First-principles data

r2SCANh gives CrTiSi3C5 (P3m1) (+1% biaxial strain in the (0001) plane) a calculated band gap of 0.82 eV.
HSEsol gives NbTi₅C₆ (P3̄m1) a calculated band gap of 0.00 eV.
DD-RSH-CAM predicts that Al₂PAs (Pmc2₁) (at 4 GPa) has a calculated band gap of 2.42 eV.
r2SCAN gives YCuAs (P6₃/mmc) a calculated band gap of 0.00 eV.
LDA predicts that FeAlGe (P4/nmm) (+6.75% shear strain between [110] and [001]) has a calculated band gap of 0.00 eV.
PBEsol predicts that Ti₄SnPN₂ (P6̄m2) has a calculated band gap of 0.00 eV.
AM05 gives Rb₂YScSe₄ (P2/m) (+1.2% uniaxial strain along [001]) a calculated band gap of 1.54 eV.
r2SCAN+SOC predicts that SiGe₄C (P3m1) (+2.25% uniaxial strain along [1-100], other dimensions held) has a calculated band gap of 0.00 eV.
TASK gives GeSi₃ (P4̄m2) (+0.8% uniaxial strain along [100]) a calculated band gap of 0.88 eV.
HSE06 predicts that HfTiPtS₆ (P3m1) has a calculated band gap of 0.99 eV.
HSE06 predicts that Ta₃PtB₄ (Pmmm) has a calculated band gap of 0.00 eV.
r2SCAN predicts that Ti₆Nb₄CoPd (I4/mmm) (+0.5% biaxial strain in the (110) plane) has a calculated band gap of 0.00 eV.
PBEsol+DMFT gives Li₂NbPO₆ (R3̄) a calculated band gap of 4.59 eV.
HSE06 gives NbNi₂Si₃ (Cm) a calculated band gap of 0.00 eV.
TASK predicts that ZnO has a calculated band gap of 2.12 eV. In the lab, ZnO (P63mc) shows a band gap of 3.2 eV (bulk).
HSEsol gives Mo₂S₂SeTe (Cm) (+2% biaxial strain in the (100) plane, other dimensions held) a calculated band gap of 0.88 eV.
HSE06 predicts that In₅Ge (Cmmm) (on the lattice of In5Sn) has a calculated band gap of 0.00 eV.
HSE06 gives Li₂Zn₂AsP (Cm) a calculated band gap of 1.69 eV.
LDA gives Sb₂S₂Te (R3m) a calculated band gap of 0.65 eV.
SOGGA11 gives Mg3SSe2 (Immm) a calculated band gap of 2.27 eV.
MS-PBEl predicts that C3Si5 (R3m) has a calculated band gap of 0.00 eV.
AM05 predicts that BaMgPd₂Zn₂ (P3̄m1) has a calculated band gap of 0.00 eV.
r2SCAN predicts that Cs2SnHgBr6 (R-3) (+3.6% biaxial strain in the (0001) plane) has a calculated band gap of 0.47 eV.
HSE06 predicts that K2ScSbTe2S2 (P2/m) has a calculated band gap of 1.41 eV.
HISS gives ReRhCoSi (F-43m) (on the lattice of MnRhCoSi) a calculated band gap of 0.00 eV.
HSE06 gives CaInSe₂ (P4/mmm) a calculated band gap of 0.00 eV.
HSE06 predicts that K₂YO₆I (Fm3̄m) (+2% biaxial strain in the (001) plane) has a calculated band gap of 4.12 eV.
rVV10 predicts that Pt₃TeSSe₄ (P3m1) has a calculated band gap of 0.00 eV.
HSE06 predicts that La2NiGe3 (Pmm2) has a calculated band gap of 0.00 eV. In the lab, La2NiGe3 (AlB2-derived hexagonal) shows a band gap of 0 eV (a metal, no gap).
HSE06 gives In3AuP4 (I-42m) a calculated band gap of 0.00 eV.
HSE06 gives Ruddlesden-Popper Ba₂SnO₄ (-0.5% uniaxial strain along [001]) a calculated band gap of 4.45 eV.
PBEsol predicts that NbRu3Co2 (P-6m2) has a calculated band gap of 0.00 eV.